formula & symmetry & case & method & remark & half-trace of the in-plane stress tensor (compression negative) [GPa] \\
\hline
rhombohedral BaTiO$_3$ & - & (0001) biaxial strain, ε = -3% & PBEsol & - & -11.68 \\
SrCu2O3 & Cmmm & -1% biaxial strain in the (001) plane & PBE & doubtful & -4.026 \\